Al3Sc (space group Pm-3m), isolated [100] nanowire with a diameter of 1.73 nm, made, modeled as a periodic Al42Sc14 cell of 56 atoms; r2SCAN; density of states at the Fermi level: 0.238 states/(eV atom)
clean Ru(0001), reaction [C4H9N]H* + Hf(NMe2)4 → [C4H9N]Hf(NMe2)3* + HNMe2 (Hf(NMe2)4 = tetrakis(dimethylamido)hafnium) at a full inhibitor layer of butylamine (bound by BuNH2 → C4H10N* + ½ H2; 2.5 per nm²), 1.57 nm² surface unit cell, gas-phase pressure of 10 Pa; transition-state theory on r2SCAN+rVV10 (remark: not checked against measurements; an unconfirmed saddle; with estimated vibrations); Arrhenius activation energy of the reaction from the adsorbed state (250 °C): 0.89 eV; log10 of the prefactor of the reaction from the adsorbed state in s⁻¹ (250 °C): 8.6; log10 of the rate constant of the reaction from the adsorbed state in s⁻¹ (250 °C): 0.0; log10 of the reverse rate constant in s⁻¹ (250 °C): 8.6; log10 of the reaction probability per collision (250 °C): -10.5